Simulation summary

Task: estimate the DFT-LDA result for Ge4Te7Se (P3m1).
Answer: E_f 0.00 eV atom⁻¹

Task: estimate the PET-MAD-S 1.6 (machine-learned potential) result for NbP4 (#15).
Answer: E_f -0.44 eV atom⁻¹

Q: What does DFT (PBEsol) give for Ir3Te8 (#148) (remark: doubtful: two programs disagree under PBEsol)?
A: The E_f is -0.27 eV atom⁻¹.

Q: What does DFT-LDA give for Cs3WO3F3 (#146) (remark: doubtful: it includes the strain energy of another functional's geometry)?
A: The E_f is -2.79 eV atom⁻¹.

Task: estimate the hybrid DFT (HSE06) result for Ba2MgS2Br2 (I4/mmm).
Answer: E_f -2.16 eV atom⁻¹

Q: What does DFT (PBEsol) give for SrPtP (#187)?
A: The E_f is -1.12 eV atom⁻¹.

Q: What does DFT (PBEsol) give for Pt2AgSn (#225)?
A: The E_f is -0.24 eV atom⁻¹.

Task: estimate the DFT (PBEsol) result for ScGa2 (#63).
Answer: E_f -0.49 eV atom⁻¹

Task: estimate the DFT (r2SCAN) result for SrCaNI (R-3m).
Answer: E_f -1.39 eV atom⁻¹

Q: What does PBEsol+D3(BJ) give for ZnIn3AsTe4 (#1)?
A: The E_f is -0.23 eV atom⁻¹.

Q: What does r²SCAN+rVV10 give for Lu2BiPO8 (#5)?
A: The E_f is -2.71 eV atom⁻¹.

Task: estimate the DFT (PBEsol) result for ordered Na0.5Li1.5Te (#115).
Answer: E_f -0.97 eV atom⁻¹

Q: What does r²SCAN+D3(BJ)-ATM+SOC give for SrGaBS4 (#125)?
A: The E_f is -1.28 eV atom⁻¹.

Task: estimate the PET-MAD-S 1.6 (machine-learned potential) result for BaAgZnGa2 (#119).
Answer: E_f -0.38 eV atom⁻¹

Q: What does DFT (PBEsol) give for Ga2AsBi (I-42d)?
A: The E_f is -0.11 eV atom⁻¹.

Q: What does DFT (PBEsol) give for ordered Rb0.5K0.5Cl (#225)?
A: The E_f is -1.95 eV atom⁻¹.

Task: estimate the DFT (r2SCAN) result for Zn3InAlSe3S3 (P1).
Answer: E_f -0.92 eV atom⁻¹

Task: estimate the DFT (r2SCAN) result for ordered Mg0.25Cd0.5Zn0.25S0.25Se0.75 (#6).
Answer: E_f -0.95 eV atom⁻¹

Q: What does mBEEF give for KNaLi2Be4SbP3 (Cm) (remark: doubtful: it includes the strain energy of another functional's geometry)?
A: The E_f is -0.48 eV atom⁻¹.

Task: estimate the r²SCAN+D3(BJ) result for MgZn2S2Se (#156) (remark: doubtful: it includes the strain energy of another functional's geometry).
Answer: E_f -1.18 eV atom⁻¹

Q: What does RPA@r²SCAN give for Na3InP2O8 (#12)?
A: The E_f is -2.39 eV atom⁻¹.

Task: estimate the SevenNet-0 (machine-learned potential) result for TlHPbF6 (#1).
Answer: E_f -1.85 eV atom⁻¹

Task: estimate the hybrid DFT (HSE06) result for BiInSb2Te6 (#44).
Answer: E_f -0.06 eV atom⁻¹

Task: estimate the PET-OMat-S+D3(BJ) (machine-learned potential) result for ZrSHCl (#160).
Answer: E_f -1.52 eV atom⁻¹